{"compound": "Nb5Si3", "space_group": "P63/mcm", "system": "Sb substituting for Nb (8-fold site), 1 in 20", "method": "rev-vdW-DF2", "density of states within about 0.4 eV of the Fermi level [states/eV per atom]": 0.712}
{"compound": "Si4C", "space_group": "C2/m", "method": "GFN1-xTB (tight binding)", "density of states within about 0.4 eV of the Fermi level [states/eV per atom]": 0.165}
{"compound": "Mg6ZnAl", "space_group": "P3m1", "system": "neutral Mg-on-Zn antisite, 72-atom cell", "method": "r2SCAN+D4", "density of states within about 0.4 eV of the Fermi level [states/eV per atom]": 0.369}
{"compound": "tetragonal Zr2AgS4", "space_group": "I4_1/amd", "system": "neutral Zr vacancy, 28-atom cell", "method": "optB88-vdW", "density of states within about 0.4 eV of the Fermi level [states/eV per atom]": 0.064}
{"compound": "tetragonal La4YCu5", "space_group": "P4/mmm", "system": "K dopant on a La site (14-fold site), 25% K", "method": "HSE06", "density of states within about 0.4 eV of the Fermi level [states/eV per atom]": 0.740}
{"compound": "orthorhombic HfTi3C2N2", "space_group": "Pmmm", "system": "neutral Hf vacancy, 32-atom cell", "method": "PBEsol", "density of states within about 0.4 eV of the Fermi level [states/eV per atom]": 0.278}
{"compound": "rhombohedral ordered Si0.5Ge0.25Sn0.25", "space_group": "R-3m", "method": "LDA", "density of states within about 0.4 eV of the Fermi level [states/eV per atom]": 0.073}
{"compound": "Sr2MgGa3Sn4", "space_group": "C222", "system": "Bi substituting for Sn (site 1 of 3), 1 in 12", "method": "PBEsol", "density of states within about 0.4 eV of the Fermi level [states/eV per atom]": 0.365}
{"compound": "tetragonal Sr2CaAu4Ga3", "space_group": "P-4m2", "method": "HSE12s", "density of states within about 0.4 eV of the Fermi level [states/eV per atom]": 0.410}
{"compound": "α-diniobium carbide", "space_group": "Pnma", "method": "PBEsol", "density of states within about 0.4 eV of the Fermi level [states/eV per atom]": 0.489}
{"compound": "Ti2TaVN2", "space_group": "P4mm", "method": "SCAN+rVV10", "density of states within about 0.4 eV of the Fermi level [states/eV per atom]": 0.486}
{"compound": "monoclinic RhIr2Te6", "space_group": "C2/m", "system": "Sb dopant on an Ir site, 1 in 12", "method": "HISS", "density of states within about 0.4 eV of the Fermi level [states/eV per atom]": 0.234}
{"compound": "cubic RuPd7", "space_group": "Fm-3m", "method": "PBEsol", "density of states within about 0.4 eV of the Fermi level [states/eV per atom]": 1.595}
{"compound": "γ-TiAl", "space_group": "P4/mmm", "system": "Rh substituting for Ti, 25% Rh", "method": "WC", "density of states within about 0.4 eV of the Fermi level [states/eV per atom]": 0.815}
{"compound": "tetragonal YSc2Rh3", "space_group": "P4/mmm", "system": "Ir dopant on a Rh site (13-fold site), 1 in 12", "method": "rMS-RPBEl", "density of states within about 0.4 eV of the Fermi level [states/eV per atom]": 0.412}
{"compound": "InAl3N3As", "space_group": "Pm", "system": "Ge substituting for As, 1 in 4", "method": "HSE06", "density of states within about 0.4 eV of the Fermi level [states/eV per atom]": 0.102}
{"compound": "tetragonal Pt2Cu3", "space_group": "P4_2/m", "method": "LDA", "density of states within about 0.4 eV of the Fermi level [states/eV per atom]": 0.647}
{"compound": "monoclinic TaNbMoP3", "space_group": "Cm", "system": "neutral antisite Ta on the Mo sublattice, 36-atom cell", "method": "r2SCAN", "density of states within about 0.4 eV of the Fermi level [states/eV per atom]": 0.338}
{"compound": "tetragonal Sr2Ir3PtGa4", "space_group": "P-4m2", "system": "Al dopant on a Ga site (site 1 of 3), 1 in 16", "method": "HSE06", "density of states within about 0.4 eV of the Fermi level [states/eV per atom]": 0.295}
{"compound": "trigonal TaSi2 (tantalum disilicide)", "space_group": "P3_212", "system": "Ag dopant on a Si site, 1 in 18", "method": "r2SCAN+SOC", "density of states within about 0.4 eV of the Fermi level [states/eV per atom]": 0.257}
{"compound": "hexagonal NbCoSi", "space_group": "P-62m", "method": "mBEEF", "density of states within about 0.4 eV of the Fermi level [states/eV per atom]": 0.775}
{"compound": "tetragonal Hf2TiTaN", "space_group": "P4/mmm", "system": "neutral antisite Ta on the Ti sublattice, 30-atom cell", "method": "vdW-DF", "density of states within about 0.4 eV of the Fermi level [states/eV per atom]": 0.728}
{"compound": "cubic TiRhCu4", "space_group": "F-43m", "method": "r2SCAN+SOC", "density of states within about 0.4 eV of the Fermi level [states/eV per atom]": 0.621}
{"compound": "W2Ir5Pt", "space_group": "Amm2", "system": "Ag substituting for Ir (site 2 of 3), 1 in 20", "method": "HSE06", "density of states within about 0.4 eV of the Fermi level [states/eV per atom]": 0.489}
{"compound": "tetragonal Ag2ZnAsSe4", "space_group": "I-4", "method": "PBEsol", "density of states within about 0.4 eV of the Fermi level [states/eV per atom]": 0.319}
{"compound": "hexagonal BaHf3N4", "space_group": "P6_3/mmc", "system": "Bi dopant on a Hf site (site 2 of 2), 1 in 18", "method": "r2SCAN+SOC", "density of states within about 0.4 eV of the Fermi level [states/eV per atom]": 0.251}
{"compound": "monoclinic HfMo2CrN4", "space_group": "Pm", "system": "neutral antisite Cr on the Hf sublattice (site 2 of 2), 32-atom cell", "method": "BEEF-vdW", "density of states within about 0.4 eV of the Fermi level [states/eV per atom]": 0.364, "spin polarisation near the Fermi level [%]": -2.73, "net spin moment of the cell [μB]": 0.390, "largest spin moment on one atom [μB]": 2.357}
{"compound": "TiNb3C2N2", "space_group": "I4/mmm", "system": "Hf substituting for Nb (next to 2 C and 4 N), 1 in 12", "method": "MS0", "density of states within about 0.4 eV of the Fermi level [states/eV per atom]": 0.383}
{"compound": "Al4Hf2ZrC6", "space_group": "R3m", "system": "neutral Zr-on-Hf antisite (site 1 of 2), 52-atom cell", "method": "r2SCAN", "density of states within about 0.4 eV of the Fermi level [states/eV per atom]": 0.120}
{"compound": "orthorhombic Ag2MnSbSe4", "space_group": "Pmn2_1", "method": "PBEsol", "density of states within about 0.4 eV of the Fermi level [states/eV per atom]": 0.308, "spin polarisation near the Fermi level [%]": 76.52, "shear modulus (Hill average) [GPa]": 7.69, "Young's modulus (Hill average) [GPa]": 21.75, "largest spin moment on one atom [μB]": 3.620, "Poisson's ratio (Hill average)": 0.414}
{"compound": "cubic Ba2YSnO6", "space_group": "Fm-3m", "system": "C dopant on an O site, 16.7% C", "method": "HISS", "density of states within about 0.4 eV of the Fermi level [states/eV per atom]": 0.254}
{"compound": "monoclinic Y4Au2InGa", "space_group": "C2/m", "method": "N12", "density of states within about 0.4 eV of the Fermi level [states/eV per atom]": 0.768}